Calculated properties

r²SCAN+rVV10 gives an N atom (in C16H41HfN4; bonded to 2 C and Hf; N-C 1.45 to 1.46 Å, N-Hf 2.08 Å; one of 2 alike) of reacted Hf(NEt2)4 (turned into C16H41HfN4 (with H from the slab, on O)) on amorphous SiO2 with 4.1 OH per nm² (coverage 0.34 per nm²) (remark: one small patch, and a learned potential made the glass; the surface is metastable, as it has a lower form; other products may be lower) a height relative to the topmost heavy atom of the surface before adsorption of 3.1 Å.